Calculated properties

According to DFT (PBEsol), the molybdenum impurity atom on the (111) facet of cubic Rh (Fm-3m) (unreconstructed, with the B step (close-packed, with a triangular microfacet), on the vicinal (332) surface with terraces 12.3 Å wide, one Mo per 8.0 Å of step, with Mo as an adatom on the terrace, in an hcp hollow) has a local magnetic moment on Mo of 0.0 Bohr magnetons.